Calculated properties

Within PBE+D3(BJ), the (11-20) face of rosiaite-type calcium metaantimonate (8.0 Å film) (remark: doubtful: it includes the strain energy of another functional's geometry) is found to have a surface formation energy of 1.5 J/m2.

Within DFT-PBEsol, nickel at a substitutional site in fcc palladium (1 in 27) is found to have a unit-cell parameter a of 3.866 Å, a mean dopant–neighbour distance over the 12 closest atoms of 2.706 Å and a lattice volume change on a per-atom basis of -0.889 %.

Within rev-vdW-DF2, a neutral vanadium-on-tellurium antisite defect (next to 3 Mo) in VMoTe4 (P-6m2, hexagonal) (24-atom cell, from the pure elements) is found to have a defect formation enthalpy ΔHf of 3.1 eV.

Within HSE06@PBE, the (11-20) face of wurtzite zinc selenide (8.0 Å film) is found to have a calculated min. direct gap of 3.188 eV. In experiments on bulk ZnSe (wurtzite, P63mc), the band gap is 2.83 eV (300 K).

The (1 0 0) face of CsCNS (Pnma, orthorhombic) (8.2 Å film) was studied in DFT-r2SCAN, where its surface formation energy equals 0.1 J/m2.

Within DFT-r2SCAN, PbSiGe2 (I-42d, tetragonal) is found to have a density of states N(E) averaged over approximately EF ± 0.4 eV of 0.051 states/eV per atom.

Within PBE0@PBE, a neutral oxygen vacancy in hafnium oxide (HfO2) (P-3m1, trigonal) (27-atom cell) is found to have a calculated largest energy gap near the Fermi level of 3.640 eV and a calculated energy of the lowest unoccupied state relative to the highest occupied state of 2.465 eV. Measurements on undoped HfO2 (phase not stated) find a band gap of 5.9 eV.

Within DFT (LDA), ordered In0.25Ga0.25Al0.5 (Pm, monoclinic) is found to have a calculated energy gap of 0.0 eV.